Simulation summary

Q: What does TASK on r²SCAN geometries give for Ge (Fd-3m) with V on 1.56% of the Ge sites (6.8×10²⁰ cm⁻³) (periodic array of neutral dopants, at the undoped r2SCAN lattice, no spin-orbit coupling, conduction band edge taken at L) (remark: the same calculation in HSE06 missed its lab check; the band edge that is followed isn't the host's outermost in this method)?
A: The theoretical band-gap change ΔEg for jellium hole doping of the pure host to the same carrier concentration is 0.008 eV.

Q: What does TASK on r²SCAN geometries give for InAlP₂ (space group P-4m2) in which Be replaces 6.25% of the Al atoms (6.8×10²⁰ cm⁻³) (periodically doped ordered alloy, neutral impurities, r2SCAN cell parameters from before doping, excluding SOC) (remark: the same calculation in HSE06 missed its lab check; the band edge that is followed isn't the host's outermost in this method)?
A: The theoretical band-gap change ΔEg for jellium hole doping of the pure host to the same carrier concentration is 0.032 eV.

Q: What does r²SCAN give for cubic BN (F-43m) with C at 6.25% of the N positions and a dopant density of 5.3 × 10²¹ /cm³ (periodically doped with neutral impurities, r2SCAN cell parameters from before doping, excluding SOC) (remark: the same calculation in HSE06 missed its lab check)?
A: The theoretical band-gap change ΔEg for jellium hole doping of the pure host to the same carrier concentration is 0.106 eV, the optical mass m_opt with the acceptors replaced by host atoms and jellium at the same hole count is 0.765 m₀ and the unscreened ħω_p (undoped host, same hole concentration in jellium) is 3.10 eV.

Task: estimate the LAK on r²SCAN geometries result for Cd-substituted AlAs (F-43m, Al-site dopant fraction 6.25%, dopant concentration 1.4×10²¹ cm⁻³) (periodically doped with neutral impurities, r2SCAN cell parameters from before doping, excluding SOC) (remark: the same calculation in HSE06 missed its lab check).
Answer: theoretical band-gap change ΔEg for jellium hole doping of the pure host to the same carrier concentration 0.042 eV, optical mass m_opt with the acceptors replaced by host atoms and jellium at the same hole count 0.598 m₀ and unscreened ħω_p (undoped host, same hole concentration in jellium) 1.77 eV

Q: What does LAK on r²SCAN geometries give for GaSb (F-43m) with Te on 6.25% of the Sb sites (1.1×10²¹ cm⁻³) (periodic array of neutral dopants, at the undoped r2SCAN+rVV10 lattice, no spin-orbit coupling) (remark: the same calculation in HSE06 missed its lab check)?
A: The theoretical band-gap change ΔEg for jellium electron doping of the pure host to the same carrier concentration is -0.008 eV.

Task: estimate the r²SCAN result for ZnTe (F-43m) with Br on 1.56% of the Te sites (2.8×10²⁰ cm⁻³) (periodic array of neutral dopants, at the undoped r2SCAN+rVV10 lattice, no spin-orbit coupling) (remark: the same calculation in HSE06 missed its lab check).
Answer: theoretical band-gap change ΔEg for jellium electron doping of the pure host to the same carrier concentration -0.004 eV

Q: What does TASK on r²SCAN geometries give for AlAs:Mg (F-43m, N_Mg = 3.4×10²⁰ cm⁻³, 1.56% of Al sites) (periodically doped with neutral impurities, r2SCAN cell parameters from before doping, excluding SOC) (remark: the same calculation in HSE06 missed its lab check)?
A: The theoretical band-gap change ΔEg for jellium hole doping of the pure host to the same carrier concentration is 0.014 eV, the optical mass m_opt with the acceptors replaced by host atoms and jellium at the same hole count is 0.540 m₀ and the unscreened ħω_p (undoped host, same hole concentration in jellium) is 0.934 eV.

Q: What does HSE06 on r²SCAN geometries give for AlAs (F-43m) with C on 6.25% of the As sites (1.4×10²¹ cm⁻³) (periodic array of neutral dopants, at the undoped r2SCAN lattice, no spin-orbit coupling) (remark: this method missed its lab check)?
A: The theoretical band-gap change ΔEg for jellium hole doping of the pure host to the same carrier concentration is 0.020 eV, the optical mass m_opt with the acceptors replaced by host atoms and jellium at the same hole count is 0.554 m₀ and the unscreened ħω_p (undoped host, same hole concentration in jellium) is 1.84 eV.

Q: What does TASK on r²SCAN geometries give for AlP:Te (F-43m, N_Te = 7.6×10²⁰ cm⁻³, 3.12% of P sites) (periodically doped with neutral impurities, r2SCAN cell parameters from before doping, excluding SOC) (remark: the same calculation in HSE06 missed its lab check)?
A: The theoretical band-gap change ΔEg for jellium electron doping of the pure host to the same carrier concentration is -0.049 eV, the optical effective mass m*_opt of the dopant-free host with as many extra electrons and a uniform neutralizing background is 0.400 m₀ and the unscreened ωp of the jellium-compensated pristine host at equal electron concentration is 1.62 eV.

Task: estimate the HSE06 on r²SCAN geometries result for GaP:C (F-43m, N_C = 7.7×10²⁰ cm⁻³, 3.12% of P sites) (periodically doped with neutral impurities, r2SCAN cell parameters from before doping, excluding SOC) (remark: this method missed its lab check).
Answer: theoretical band-gap change ΔEg for jellium hole doping of the pure host to the same carrier concentration 0.001 eV, optical mass m_opt with the acceptors replaced by host atoms and jellium at the same hole count 0.449 m₀ and unscreened ħω_p (undoped host, same hole concentration in jellium) 1.54 eV

Q: What does LAK on r²SCAN geometries give for GaAlAs₂ (space group P-4m2) in which Be replaces 6.25% of the Ga atoms (6.8×10²⁰ cm⁻³) (periodically doped ordered alloy, neutral impurities, r2SCAN cell parameters from before doping, excluding SOC) (remark: the same calculation in HSE06 missed its lab check)?
A: The theoretical band-gap change ΔEg for jellium hole doping of the pure host to the same carrier concentration is 0.009 eV, the increase in the optical gap ΔEg,opt (undoped host, equal hole density in jellium) is 0.226 eV, the optical mass m_opt with the acceptors replaced by host atoms and jellium at the same hole count is 0.500 m₀ and the unscreened ħω_p (undoped host, same hole concentration in jellium) is 1.37 eV.

Q: What does TASK on r²SCAN geometries give for P-doped ZnO (P63mc, 6.25% of Zn sites substituted, 2.6×10²¹ cm⁻³) (neutral dopants repeated periodically, r2SCAN lattice constants of the undoped host, site symmetry m (Cs), SOC neglected) (remark: the same calculation in HSE06 missed its lab check)?
A: The theoretical band-gap change ΔEg for jellium electron doping of the pure host to the same carrier concentration is -0.145 eV, the optical bandgap increase of the undoped host with as many excess electrons in a homogeneous neutralizing background is 1.833 eV, the optical effective mass m*_opt of the dopant-free host with as many extra electrons and a uniform neutralizing background is 0.556 m₀ and the unscreened ωp of the jellium-compensated pristine host at equal electron concentration is 2.56 eV.

Task: estimate the r²SCAN result for Cl-doped GaN (P63mc, 2.78% of N sites substituted, 1.2×10²¹ cm⁻³) (periodically doped with neutral impurities, r2SCAN cell parameters from before doping, excluding SOC) (remark: the same calculation in HSE06 missed its lab check).
Answer: theoretical band-gap change ΔEg for jellium electron doping of the pure host to the same carrier concentration -0.047 eV, optical bandgap increase of the undoped host with as many excess electrons in a homogeneous neutralizing background 2.062 eV, optical effective mass m*_opt of the dopant-free host with as many extra electrons and a uniform neutralizing background 0.607 m₀ and unscreened ωp of the jellium-compensated pristine host at equal electron concentration 2.36 eV

Task: estimate the r²SCAN result for 7.6×10²⁰ cm⁻³ Se-doped SiC (polytype 3C, F-43m, C-site dopant fraction 1.56%) (periodically doped with neutral impurities, r2SCAN cell parameters from before doping, excluding SOC) (remark: the same calculation in HSE06 missed its lab check).
Answer: theoretical band-gap change ΔEg for jellium electron doping of the pure host to the same carrier concentration -0.013 eV, optical effective mass m*_opt of the dopant-free host with as many extra electrons and a uniform neutralizing background 0.371 m₀ and unscreened ωp of the jellium-compensated pristine host at equal electron concentration 2.37 eV

Task: estimate the r²SCAN result for cubic SrTiO₃ (Pm-3m) with H at 2.08% of the O positions and a dopant density of 1.0 × 10²¹ /cm³ (periodically doped with neutral impurities, r2SCAN cell parameters from before doping, excluding SOC) (remark: the same calculation in HSE06 missed its lab check).
Answer: theoretical band-gap change ΔEg for jellium electron doping of the pure host to the same carrier concentration 0.088 eV, optical effective mass m*_opt of the dopant-free host with as many extra electrons and a uniform neutralizing background 0.740 m₀ and unscreened ωp of the jellium-compensated pristine host at equal electron concentration 1.40 eV

Q: What does LAK on r²SCAN geometries give for GaP:Zn (F-43m, N_Zn = 3.9×10²⁰ cm⁻³, 1.56% of Ga sites) (periodically doped with neutral impurities, r2SCAN cell parameters from before doping, excluding SOC) (remark: the same calculation in HSE06 missed its lab check)?
A: The theoretical band-gap change ΔEg for jellium hole doping of the pure host to the same carrier concentration is 0.011 eV, the optical mass m_opt with the acceptors replaced by host atoms and jellium at the same hole count is 0.474 m₀ and the unscreened ħω_p (undoped host, same hole concentration in jellium) is 1.06 eV.

Task: estimate the r²SCAN result for rutile GeO₂ (P42/mnm) containing 1.5×10²¹ cm⁻³ substitutional Sb on Ge sites (4.17% site fraction) (periodically doped with neutral impurities, r2SCAN cell parameters from before doping, excluding SOC) (remark: the same calculation in HSE06 missed its lab check).
Answer: theoretical band-gap change ΔEg for jellium electron doping of the pure host to the same carrier concentration 0.002 eV, optical bandgap increase of the undoped host with as many excess electrons in a homogeneous neutralizing background 1.526 eV, optical effective mass m*_opt of the dopant-free host with as many extra electrons and a uniform neutralizing background 0.491 m₀ and unscreened ωp of the jellium-compensated pristine host at equal electron concentration 2.05 eV

Task: estimate the r²SCAN result for cubic diamond (Fd-3m) with 3.12% substitution of C by As (dopant density 5.5×10²¹ cm⁻³) (periodically doped with neutral impurities, r2SCAN cell parameters from before doping, excluding SOC) (remark: the same calculation in HSE06 missed its lab check).
Answer: theoretical band-gap change ΔEg for jellium electron doping of the pure host to the same carrier concentration -0.029 eV, optical effective mass m*_opt of the dopant-free host with as many extra electrons and a uniform neutralizing background 0.467 m₀ and unscreened ωp of the jellium-compensated pristine host at equal electron concentration 4.05 eV

Task: estimate the LAK on r²SCAN geometries result for anatase TiO2 (I41/amd) with Sb on 6.25% of the Ti sites (1.8×10²¹ cm⁻³) (periodic array of neutral dopants, at the undoped r2SCAN lattice, no spin-orbit coupling) (remark: the same calculation in HSE06 missed its lab check).
Answer: theoretical band-gap change ΔEg for jellium electron doping of the pure host to the same carrier concentration 0.086 eV, optical effective mass m*_opt of the dopant-free host with as many extra electrons and a uniform neutralizing background 1.14 m₀ and unscreened ωp of the jellium-compensated pristine host at equal electron concentration 1.49 eV

Task: estimate the LAK on r²SCAN geometries result for MgZnO₂ (Pmc21) with 3.12% of the O sites occupied by H (1.3×10²¹ cm⁻³) (ordered alloy, periodic array of neutral dopants, site beside 2 Mg and 2 Zn, at the undoped r2SCAN lattice, site symmetry m, no spin-orbit coupling) (remark: the same calculation in HSE06 missed its lab check; another form is close in energy, and other methods may prefer it).
Answer: theoretical band-gap change ΔEg for jellium electron doping of the pure host to the same carrier concentration -0.011 eV, optical bandgap increase of the undoped host with as many excess electrons in a homogeneous neutralizing background 1.085 eV, optical effective mass m*_opt of the dopant-free host with as many extra electrons and a uniform neutralizing background 0.504 m₀ and unscreened ωp of the jellium-compensated pristine host at equal electron concentration 1.90 eV

Task: estimate the HSE06 on r²SCAN geometries result for InAlP₂ (space group P-4m2) with 12.5% of the Al atoms replaced by Be (1.4×10²¹ cm⁻³) (periodically doped ordered alloy, neutral impurities, r2SCAN cell parameters from before doping, excluding SOC) (remark: this method missed its lab check).
Answer: theoretical band-gap change ΔEg for jellium hole doping of the pure host to the same carrier concentration 0.011 eV, optical mass m_opt with the acceptors replaced by host atoms and jellium at the same hole count 0.664 m₀ and unscreened ħω_p (undoped host, same hole concentration in jellium) 1.68 eV

Q: What does LAK on r²SCAN geometries give for GaAlAs2 (P-4m2) with Cd on 12.5% of the Al sites (1.4×10²¹ cm⁻³) (ordered alloy, periodic array of neutral dopants, at the undoped r2SCAN lattice, no spin-orbit coupling) (remark: the same calculation in HSE06 missed its lab check)?
A: The theoretical band-gap change ΔEg for jellium hole doping of the pure host to the same carrier concentration is 0.018 eV, the increase in the optical gap ΔEg,opt (undoped host, equal hole density in jellium) is 0.340 eV, the optical mass m_opt with the acceptors replaced by host atoms and jellium at the same hole count is 0.529 m₀ and the unscreened ħω_p (undoped host, same hole concentration in jellium) is 1.89 eV.

Task: estimate the HSE06 on r²SCAN geometries result for InAs (F-43m) with Ca on 6.25% of the In sites (1.1×10²¹ cm⁻³) (periodic array of neutral dopants, at the undoped r2SCAN+rVV10 lattice, no spin-orbit coupling) (remark: this method missed its lab check).
Answer: theoretical band-gap change ΔEg for jellium hole doping of the pure host to the same carrier concentration -0.011 eV, increase in the optical gap ΔEg,opt (undoped host, equal hole density in jellium) 0.585 eV, optical mass m_opt with the acceptors replaced by host atoms and jellium at the same hole count 0.478 m₀ and unscreened ħω_p (undoped host, same hole concentration in jellium) 1.79 eV

Q: What does LAK on r²SCAN geometries give for Zn₂SnO₄ (P₄₁₂₂) doped with 3.1×10^21 cm^-3 Ta on Sn sites (25% substitution) (periodically doped with neutral impurities, r2SCAN cell parameters from before doping, excluding SOC) (remark: the same calculation in HSE06 missed its lab check)?
A: The theoretical band-gap change ΔEg for jellium electron doping of the pure host to the same carrier concentration is -0.020 eV, the optical bandgap increase of the undoped host with as many excess electrons in a homogeneous neutralizing background is 1.897 eV, the optical effective mass m*_opt of the dopant-free host with as many extra electrons and a uniform neutralizing background is 0.571 m₀ and the unscreened ωp of the jellium-compensated pristine host at equal electron concentration is 2.73 eV.